DFT results

- α-cristobalite SiO2(101) with 2.4 OSiMe3 and 2.4 OH per nm², O atom (in C7H6O; bonded to C, and to Si of the surface) of reacted benzaldehyde (turned into C8H9O (with CH3 from the slab, on Si)), coverage 0.61 per nm²: r2SCAN+rVV10 (remark: one of several forms of this termination; other products may be lower) O-C bond distance 1.42 Å, adsorbate–substrate bond distance d(O–Si) 1.64 Å, height along the surface normal, measured from the adsorbate-free slab's topmost heavy atom -1.3 Å